DFT results

- GeSiC [I$\bar{4}$m2, no. 119]: OFR2 D(E) averaged from about 0.2 eV below to about 0.2 eV above E$_F$ 0.131 states/eV per atom
- In$_2$PdIrBa [P4/nmm, no. 129], (100)-oriented surface, slab thickness = 4.7 Å: r²SCAN (remark: doubtful) D(E) averaged from about 0.2 eV below to about 0.2 eV above E$_F$ 0.487 states/eV per atom
- ZnPd$_2$Y$_3$ [P$\bar{3}$m1, no. 164], (10$\bar{1}$0)-oriented surface, slab thickness = 4.3 Å: AM05 D(E) averaged from about 0.2 eV below to about 0.2 eV above E$_F$ 0.859 states/eV per atom
- Ga$_2$Ni$_2$YMg [P$\bar{3}$m1, no. 164], (11$\bar{2}$0)-oriented surface, slab thickness = 6.2 Å: r²SCAN D(E) averaged from about 0.2 eV below to about 0.2 eV above E$_F$ 0.591 states/eV per atom
- Co$_6$V$_7$ [R$\bar{3}$m, no. 166], (10$\bar{1}$1)-oriented surface, slab thickness = 11.9 Å: vdW-DF2 D(E) averaged from about 0.2 eV below to about 0.2 eV above E$_F$ 1.451 states/eV per atom
- GaCa$_5$ [P4/mmm, no. 123], (110)-oriented surface, slab thickness = 10.6 Å: r²SCAN D(E) averaged from about 0.2 eV below to about 0.2 eV above E$_F$ 0.873 states/eV per atom
- Ga$_3$Co$_6$Fe [P2$_1$/m, no. 11], (010)-oriented surface, slab thickness = 8.0 Å: HSE06 D(E) averaged from about 0.2 eV below to about 0.2 eV above E$_F$ 0.186 states/eV per atom, electron spin polarization in an energy window around E$_F$ 24.65 %, maximum local spin moment 3.401 μ_B
- Fe$_2$WV [P4/mmm, no. 123], (110)-oriented surface, slab thickness = 5.8 Å: PBEsol (remark: doubtful) D(E) averaged from about 0.2 eV below to about 0.2 eV above E$_F$ 1.124 states/eV per atom, maximum local spin moment 0.774 μ_B